Q: What does DFT (PBEsol) give for an ultrathin sheet of ZrPtS4 (uniaxially strained in-plane by -2%, normal to a shortest lattice vector)?
A: The energy difference ΔE with respect to the unstrained lattice is 2.451 meV atom⁻¹ and the uniaxial stress (tension positive) is -1.089 N/m.

Task: estimate the DFT (PBE) result for AgAlSeTe (Cc) (-1.2% biaxial strain in the (001) plane).
Answer: energy difference ΔE with respect to the unstrained lattice 1.259 meV atom⁻¹ and direction-averaged in-plane stress σip (positive for tension) -0.593 GPa

Q: What does DFT (PBEsol) give for HfO2 (P42/nmc) (+1% biaxial strain in the (001) plane)?
A: The energy difference ΔE with respect to the unstrained lattice is 3.838 meV atom⁻¹ and the direction-averaged in-plane stress σip (positive for tension) is 5.980 GPa.

Task: estimate the DFT (PBE) result for orthorhombic Ba2Sr2MoRuO8 (Amm2, orthorhombic) ((001) biaxial strain, ε = +2%).
Answer: energy difference ΔE with respect to the unstrained lattice 9.695 meV atom⁻¹ and direction-averaged in-plane stress σip (positive for tension) 4.975 GPa

Q: What does PET-OMAD-S (machine-learned potential) give for alpha-germanium nitride ((0001) biaxial strain, ε = -2.4%)?
A: The energy difference ΔE with respect to the unstrained lattice is 15.38 meV atom⁻¹ and the direction-averaged in-plane stress σip (positive for tension) is -8.335 GPa.

Task: estimate the DFT (PBEsol) result for rhombohedral Li2NbOsO6 (R3, rhombohedral) ((0001) biaxial strain, ε = -1.6%) (remark: doubtful).
Answer: energy difference ΔE with respect to the unstrained lattice 3.367 meV atom⁻¹ and direction-averaged in-plane stress σip (positive for tension) -3.304 GPa

Task: estimate the PET-OMAD-S (machine-learned potential) result for rhombohedral MgZn4S5 (R3m, rhombohedral) ((0001) biaxial strain, ε = +1.5%).
Answer: energy difference ΔE with respect to the unstrained lattice 3.885 meV atom⁻¹ and direction-averaged in-plane stress σip (positive for tension) 2.040 GPa

Q: What does MACE-MPA-0+D3(BJ) (machine-learned potential) give for InGaS2 (R3m) (+1% biaxial strain in the (0001) plane)?
A: The energy difference ΔE with respect to the unstrained lattice is 1.580 meV atom⁻¹ and the direction-averaged in-plane stress σip (positive for tension) is 1.011 GPa.

Task: estimate the PET-OMat-S+D3(BJ) (machine-learned potential) result for orthorhombic Cu2SeSO8 (Amm2, orthorhombic) ((001) biaxial strain, ε = -3%).
Answer: energy difference ΔE with respect to the unstrained lattice 9.926 meV atom⁻¹ and direction-averaged in-plane stress σip (positive for tension) -4.827 GPa

Task: estimate the CHGNet 0.3.0 (machine-learned potential) result for rhombohedral GeSi4 (R3m, rhombohedral) (uniaxially strained by -2.25% along [11-20]).
Answer: energy difference ΔE with respect to the unstrained lattice 2.377 meV atom⁻¹ and σ (uniaxial, tension positive) -1.550 GPa

Q: What does SevenNet-0 (machine-learned potential) give for monoclinic LaTa3O9 (C2/m, monoclinic) (uniaxially strained by +1% along [010])?
A: The energy difference ΔE with respect to the unstrained lattice is 0.842 meV atom⁻¹ and the σ (uniaxial, tension positive) is 1.882 GPa.

Q: What does DFT (PBEsol) give for cubic SrCa3F8 (Pm-3m, cubic) (uniaxially strained by +1% along [111])?
A: The energy difference ΔE with respect to the unstrained lattice is 0.251 meV atom⁻¹ and the σ (uniaxial, tension positive) is 0.827 GPa.

Task: estimate the DFT (PBEsol) result for rhombohedral Sb (R-3m) (+2.4% biaxial strain in the (0001) plane).
Answer: energy difference ΔE with respect to the unstrained lattice 10.21 meV atom⁻¹ and direction-averaged in-plane stress σip (positive for tension) 2.270 GPa

Q: What does DFT (PBEsol) give for cubic OsGe (P2_13, cubic) ((111) biaxial strain, ε = -0.8%)?
A: The energy difference ΔE with respect to the unstrained lattice is 2.500 meV atom⁻¹ and the direction-averaged in-plane stress σip (positive for tension) is -3.486 GPa.

Task: estimate the MACE-MPA-0 (machine-learned potential) result for wurtzite aluminum phosphide (P6_3mc, hexagonal) ([11-20]–[0001] shear strain: +1.12%).
Answer: energy difference ΔE with respect to the unstrained lattice 0.297 meV atom⁻¹ and shear stress component 0.408 GPa

Q: What does PET-MAD-S 1.6 (machine-learned potential) give for orthorhombic K2TaNbO6 (Amm2, orthorhombic) ((001) biaxial strain, ε = +1.5%)?
A: The energy difference ΔE with respect to the unstrained lattice is 5.988 meV atom⁻¹ and the direction-averaged in-plane stress σip (positive for tension) is 4.907 GPa.

Q: What does Stillinger-Weber (force field) give for tetragonal Cd7S5Se2 (I-4m2, tetragonal) ([001]–[110] shear strain: +2.25%)?
A: The energy difference ΔE with respect to the unstrained lattice is 1.745 meV atom⁻¹ and the shear stress component is 0.964 GPa.

Q: What does revTPSS give for Hg2SeTe (P-4m2) (-4.5% uniaxial strain along [001], other dimensions held)?
A: The energy difference ΔE with respect to the unstrained lattice is 10.50 meV atom⁻¹ and the σ (uniaxial, tension positive) is -2.313 GPa.

Q: What does MACE-MPA-0 (machine-learned potential) give for monoclinic Pb2Sn4SSe5 (Cm, monoclinic) (uniaxially strained by -1.5% along [001])?
A: The energy difference ΔE with respect to the unstrained lattice is 0.717 meV atom⁻¹ and the σ (uniaxial, tension positive) is -0.543 GPa.

Q: What does MACE-MPA-0 (machine-learned potential) give for tetragonal Al5P2As3 (I-4m2, tetragonal) (uniaxially strained by +2% along [100])?
A: The energy difference ΔE with respect to the unstrained lattice is 2.890 meV atom⁻¹ and the σ (uniaxial, tension positive) is 2.078 GPa.

Q: What does r2SCAN meta-GGA give for monoclinic Sn4S5Se2Te (Cm, monoclinic) ((001) biaxial strain, ε = +0.75%)?
A: The energy difference ΔE with respect to the unstrained lattice is 0.800 meV atom⁻¹ and the direction-averaged in-plane stress σip (positive for tension) is 0.712 GPa.

Q: What does GFN1-xTB (tight binding) give for cubic tungsten (Im-3m, cubic) ((001) biaxial strain, ε = -1.5%)?
A: The energy difference ΔE with respect to the unstrained lattice is 10.06 meV atom⁻¹ and the direction-averaged in-plane stress σip (positive for tension) is -6.441 GPa.

Task: estimate the MACE-MPA-0 (machine-learned potential) result for orthorhombic PdNi5Sn2 (Pmm2, orthorhombic) ([100]–[010] shear strain: +6.75%).
Answer: energy difference ΔE with respect to the unstrained lattice 11.39 meV atom⁻¹ and shear stress component 3.888 GPa

Q: What does Stillinger-Weber (force field) give for an ultrathin sheet of WMoSe4 (+2.4% uniaxial strain along the shortest lattice vector)?
A: The energy difference ΔE with respect to the unstrained lattice is 6.197 meV atom⁻¹ and the uniaxial stress (tension positive) is 2.617 N/m.

Q: What does MEAM (force field) give for tetragonal Ni2Cu3 (I4/mmm, tetragonal) (uniaxially strained by +3% along [110])?
A: The energy difference ΔE with respect to the unstrained lattice is 3.310 meV atom⁻¹ and the σ (uniaxial, tension positive) is 3.192 GPa.

Q: What does DFT (PBE) give for orthorhombic Ba2SrHfTi2O9 (Cmmm, orthorhombic) ((001) biaxial strain, ε = +1%)?
A: The energy difference ΔE with respect to the unstrained lattice is 2.508 meV atom⁻¹ and the direction-averaged in-plane stress σip (positive for tension) is 3.149 GPa.

Task: estimate the PET-OMat-S (machine-learned potential) result for pyrochlore Y2Hf2O7 (Fd-3m) (+0.5% uniaxial strain along [110]).
Answer: energy difference ΔE with respect to the unstrained lattice 0.252 meV atom⁻¹ and σ (uniaxial, tension positive) 1.215 GPa

Task: estimate the Stillinger-Weber (force field) result for monoclinic Cd3HgS3Se (Pm, monoclinic) (uniaxially strained by +1.5% along [001]).
Answer: energy difference ΔE with respect to the unstrained lattice 1.587 meV atom⁻¹ and σ (uniaxial, tension positive) 1.359 GPa

Q: What does PET-MAD-S 1.6 (machine-learned potential) give for tetragonal HfZr2N3 (I4/mmm, tetragonal) ((100) biaxial strain, ε = +1%)?
A: The energy difference ΔE with respect to the unstrained lattice is 3.085 meV atom⁻¹ and the direction-averaged in-plane stress σip (positive for tension) is 4.058 GPa.

Q: What does rigid-ion Morse (force field) give for Ba2ZrTiO6 (Pmm2) (+0.8% uniaxial strain along [100]) (remark: doubtful)?
A: The energy difference ΔE with respect to the unstrained lattice is 0.694 meV atom⁻¹ and the σ (uniaxial, tension positive) is 1.976 GPa.

Task: estimate the Vashishta (force field) result for β-quartz silica (uniaxially strained by -1% along [11-20]).
Answer: energy difference ΔE with respect to the unstrained lattice 0.282 meV atom⁻¹ and σ (uniaxial, tension positive) -0.625 GPa

Task: estimate the PET-OMAD-S (machine-learned potential) result for Ba3Al2Si2 (Immm) (+1% biaxial strain in the (001) plane, other dimensions held).
Answer: energy difference ΔE with respect to the unstrained lattice 1.634 meV atom⁻¹ and direction-averaged in-plane stress σip (positive for tension) 0.827 GPa